Calculated properties

MgZn2S3 (space group Fdd2)
functional: hybrid DFT (HSE06)
calculated band gap: 3.71 eV

Na5P3O10·6H2O (space group P-1)
functional: GW (G₀W₀@r²SCAN)
calculated band gap: 8.50 eV

Zr3SnN (space group Cmcm)
functional: DFT (r2SCAN)
calculated band gap: 0.00 eV

SrLaAl3O7 (space group Cmm2)
functional: r²SCAN+rVV10
calculated band gap: 5.05 eV

Cd4ZnS5 (space group R3m)
functional: hybrid DFT (HSE06)
calculated band gap: 2.23 eV

SnGeO4 (space group P21/c)
functional: hybrid DFT (HSE06)
calculated band gap: 3.05 eV

MgZnSi2Sb4 (space group I-4)
functional: DD-r²SCANH with spin-orbit coupling
calculated band gap: 0.95 eV

K2CeO3 (space group C2/m)
functional: DD-r²SCANH with spin-orbit coupling
calculated band gap: 5.37 eV